First-principles data

gas-phase abstraction TS connecting the reactants Al(CH₃)₂Cl + NH₂ to the products Al(CH₂)(CH₃)Cl + NH₃, doublet path | ωB97X-D3(BJ) | length of the breaking C–H bond: 1.34 angstrom | bond order (Mayer) of the C–H bond undergoing cleavage: 0.52 | distance between the N and H atoms of the bond being made: 1.42 angstrom | Mayer bond order of the forming N-H bond: 0.34
amorphous In-Zn oxide (In:Zn = 5:1), O atom (bonded to 4 In; 3.95 Å from the defect) at an O vacancy (charge +2; the missing O was bonded to 4 In; nearest metals In at 2.4 Å, In at 2.4 Å, In at 2.6 Å, In at 2.7 Å and In at 3.6 Å) | r²SCAN (remark: such values missed their lab check; a learned potential made the glass) | NQCC C_Q for ¹⁷O: 2.55 MHz | quadrupole asymmetry parameter η: 0.83
4H-silicon carbide, pair made of vanadium incorporated on the silicon sublattice and magnesium incorporated on the silicon sublattice, 4H polytype, charge -2, C1 symmetry | HSE06 at r2SCAN's lattice | ⟨d(Mg–C)⟩ over 4 C neighbors of the defect Mg: 2.091 angstrom
non-crystalline In-Ga oxide of metal composition In:Ga = 1:2, O atom (bonded to 2 In and 1 Ga; 3.34 Å from the defect) at interstitial H (charge -1; as H on metal; nearest metals Ga at 1.7 Å, In at 1.9 Å, Ga at 3.0 Å, Ga at 3.3 Å and In at 3.3 Å) | LAK on r2SCAN geometries (remark: such values missed their lab check; a learned potential made the glass; usually not the lowest form at this charge) | NQCC C_Q for ¹⁷O: 5.16 MHz
Al (aluminum) (space group Fm3̄m), substitutional Rh (Al site) at the 1/2⟨110⟩ dislocation of 60° character, Burgers vector 1/2⟨110⟩, line along ⟨110⟩, glide plane (111), one defect per 8.5 Å of line | GGA-PBEsol | bulk value of the shortest Rh bond length: 2.77 angstrom | Löwdin atomic charge on Rh (bulk): 0.32 e
the gas-phase abstraction SiCl(CH3)3 + Br → SiCl(CH2)(CH3)2 + HBr | transition-state theory with Eckart tunneling on PW6B95-D3(BJ)//ωB97X-D3(BJ) (remark: a lower saddle may exist) | log10 k at 100 °C (high-pressure limit, k in cm³ molecule⁻¹ s⁻¹): -18.7 | log10 k at 200 °C (high-pressure limit, k in cm³ molecule⁻¹ s⁻¹): -17.1 | log10 k at 300 °C (high-pressure limit, k in cm³ molecule⁻¹ s⁻¹): -16.0 | log10 k at 400 °C (high-pressure limit, k in cm³ molecule⁻¹ s⁻¹): -15.3
HfSiO4 (space group I41/amd), B on Si's site next to interstitial H, charge 0 | r²SCAN (remark: such values missed their lab check, which had only other elements) | defect-induced change in the 4f binding energy of one hafnium atom 2.8 Å from the center of the defect (initial-state model, relative to the perfect crystal): 0.06 eV | Hf 4f binding energy shift from the defect-free crystal in the initial-state approximation, for one atom 3.2 Å from the defect centre (lower value of 2 site types at this distance): -0.09 eV | initial-state Hf 4f core-level binding energy shift relative to the pristine crystal for an atom 3.2 Å from the defect center (higher value of 2 inequivalent site types at that distance): 0.15 eV | defect-induced change in the 4f binding energy of one hafnium atom 3.3 Å from the center of the defect (initial-state model, relative to the perfect crystal): -0.13 eV
gaseous GeMe3(O2CH), name: (formato)trimethylgermane | CCSD(T)//ωB97X-D3(BJ) (remark: not checked against measurements) | vertical IP: 10.43 eV | adiabatic ionisation potential (AIP): 9.23 eV
SiHI₂ on the Si-terminated CoSi₂(111) surface bearing 3.4 acetylacetonate ligands per nm², 1.49 nm² cell, acac: acetylacetonate | rev-vdW-DF2 (remark: a pose with a barely broken bond is lower; an adsorbed state may be short-lived; the layer has a lower arrangement that the search missed) | q_ads (Bader): -0.43 e | adsorption-induced work function shift Δφ: 0.40 eV | ω_max of the adsorbate (harmonic): 2275 cm^-1
non-crystalline Ga-Zn oxide of metal composition Ga:Zn = 1:1, Ga atom (bonded to 4 O; 3.30 Å from the defect) at an O vacancy (charge +2; the missing O was bonded to 2 Ga and 1 Zn; nearest metals Ga at 1.9 Å, Zn at 2.0 Å, Ga at 2.7 Å, Ga at 3.3 Å and Zn at 3.4 Å) | HSE06 on r2SCAN geometries (remark: such values missed their lab check; a learned potential made the glass) | quadrupole interaction constant C_Q of the ⁷¹Ga nucleus: 14.1 MHz
amorphous In-Ga-Zn oxide (In:Ga:Zn = 2:1:3), Zn atom (bonded to 4 O; 3.93 Å from the defect) at an O vacancy holding two H (charge +2; as one H on metal and a hydroxyl; the missing O was bonded to 4 In; nearest metals In at 2.2 Å, In at 2.2 Å, In at 2.5 Å, Zn at 3.0 Å and In at 3.1 Å) | r²SCAN (remark: not checked against measurements; a learned potential made the glass; includes a lasting rearrangement of the glass; without the cell's charged background, about 0.2 eV higher per unit of positive charge; with the core hole its sign may differ) | initial-state Zn 1s core-level binding energy shift relative to the Zn average in the defect-free film: -0.37 eV | defect-induced initial-state shift in the Zn 1s binding energy of the same atom: 0.21 eV
amorphous In-Ga-Zn oxide (In:Ga:Zn = 1:3:6), Ga atom (bonded to 5 O; 3.74 Å from the defect) at an O vacancy holding two H (charge +2; as one H on metal and a hydroxyl; the missing O was bonded to 2 Ga and 1 Zn; nearest metals Ga at 1.8 Å, Ga at 1.9 Å, Zn at 2.6 Å, Zn at 3.2 Å and Ga at 3.4 Å) | HSE06 on r2SCAN geometries (remark: such values missed their lab check; a learned potential made the glass) | quadrupole interaction constant C_Q of the ⁷¹Ga nucleus: -18.7 MHz
missing nitrogen atom with 2 added hydrogen atoms near the GaN(0001)/Al₂O₃ interface, 1.5 Å into the GaN from interface 1, the Ga face, (0001), of GaN against Al2O3 | r²SCAN (remark: one site in one model; shallow levels aren't counted; the passivant doesn't stay bonded at the defect; the defect moves or rebonds away from this site; includes a wider rearrangement of the stack; its depth differs with its charge) | charge state with minimum formation energy at the GaN VBM: 5 e | stable charge state for the Fermi level at the GaN conduction band minimum: -1 e
hydrogen-covered 2×1 silicon (001) surface, band of the Si-H stretch of SiH bonded to three Si (one mode per cell) at the reacting site before the step H* + H* → H2(g) (at neighbouring atoms of two dimers in one row (Si-H and Sn-H)), 2.4 nm² cell | rev-vdW-DF2 (remark: not checked against measurements) | IIR per cell (E ⊥ surface): 13 km/mol
Re diffusion along the coincidence interface between Ru (0001) and the Ti-terminated (111) face of TiN, matched at 16:13 surface cells, rotated by 13.9°, TiN strained by 0.3% and 0.3% | GGA-PBEsol (remark: the same calculation in r2SCAN missed its lab check; an idealized interface) | energy difference between substitutional Re and the most stable state of Re there: 0.00 eV | energy of the Re_Ru–V_Ru pair relative to the most stable Re state there: 1.84 eV
amorphous ZrSiO4, one Ar atom, at one cell's bottleneck, in a ring of 1 Zr, 6 Si and 7 O atoms, centred 1.68 Å from the nearest atom of the undisturbed glass, closest contact Ar to O 2.60 Å, at the transition state | r2SCAN+rVV10 (remark: a learned potential made the glass) | highest harmonic normal-mode frequency of the gas species with the glass network fixed: 300 cm^-1 | 2nd highest harmonic frequency of the guest (host atoms fixed): 220 cm^-1
ZnCl₂ + SiH₂I₂ → ZnClI + SiH₂ClI (gas-phase ligand exchange) | ωB97X-D3(BJ) | Δ‡S at 298 K and 1 bar (singlet PES, referenced to separated reactants): -152.6 J/(mol K) | zero-point energy correction to the activation enthalpy from separated reactants (singlet pathway): 2.5 kJ/mol
the gas-phase protolysis SiH(OCH3)3 + H2 → SiH2(OCH3)2 + CH3OH | r2SCAN-D4//ωB97X-D3(BJ) | 298 K reaction enthalpy: 116.9 kJ/mol
zinc-blende Si₀.₅Ge₀.₅, cobalt interstitial defect (Coᵢ), an ordered alloy, charge 0, spin 3/2, about Td symmetry, nucleus: Co with 4 Si at 2.44 to 2.45 Å and 6 Ge at 2.80 to 2.81 Å, part of the defect and with the most spin | HSE (remark: not checked against measurements) | CQ(⁵⁹Co): 0.00 MHz
non-crystalline Ga-Zn oxide of metal composition Ga:Zn = 1:2, Zn atom (bonded to 4 O; 3.74 Å from the defect) at an O vacancy holding one H (charge +1; as H on metal; the missing O was bonded to 2 Ga and 1 Zn; nearest metals Zn at 1.9 Å, Ga at 2.0 Å, Ga at 2.4 Å, Zn at 3.2 Å and Ga at 3.3 Å) | LAK on r2SCAN geometries (remark: such values missed their lab check; a learned potential made the glass) | C_Q(⁶⁷Zn): 32.2 MHz
Ge–Ge bond scission in Ge(OH)₃-GeH₃ (Ge cluster model) by aqueous OH⁻ in the presence of N(CH₃)₄⁺, 3 further explicit waters, etchant at 1 mol/L, its parts already together, associative path | ωB97M-V/C-PCM//B3LYP-D4 (remark: this method missed its lab check; ωB97M-V's barriers for Ge and SiGe are far above those from measured etch rates) | Gibbs energy of activation at 25 °C taken as the largest increase from the reactants or any preceding minimum: 58.4 kJ/mol | log10 of the per-bond transition state theory rate in s⁻¹ at 25 °C with 1 M preformed etchant complex: 2.6
amorphous oxide with a metal composition of In:Ga:Zn = 4:1:1, O atom (bonded to 2 In and 2 Ga; 3.47 Å from the defect) at interstitial H (charge -1; as a hydroxyl; nearest metals In at 2.6 Å, In at 2.7 Å, In at 2.7 Å, In at 3.0 Å and In at 3.1 Å) | LAK on r2SCAN geometries (remark: such values missed their lab check; a learned potential made the glass; it may ionize in a larger cell; metals trap two of the electrons, and in HSE06 such forms are almost never as stable as charge +1) | NQCC C_Q for ¹⁷O: 3.63 MHz
dissociation step *Al(CH₃)₂Cl → *Al(CH₃)Cl + *CH₃ on the (110) facet of RuAl terminated by both Al and Ru | RPBE//rev-vdW-DF2 (remark: this method puts whole depositions too far uphill) | reaction energy for separately adsorbed reactants and products: -0.16 eV
wurtzite gallium(III) nitride, pair made of germanium incorporated on the gallium sublattice and iron incorporated on the gallium sublattice (Ge_Ga–Fe_Ga), charge 0, spin 2, about C1 symmetry, nucleus: Ge with 4 N at 1.83 to 1.89 Å, part of the defect, 3.22 Å from the atom with the most spin | DD-PBE0 on HSE06 geometries (remark: the isotropic part lacks core polarization) | isotropic ⁷³Ge hyperfine constant: 0.16 MHz | ⁷³Ge dipolar hyperfine constant T (A∥ = a_iso + 2T): -0.06 MHz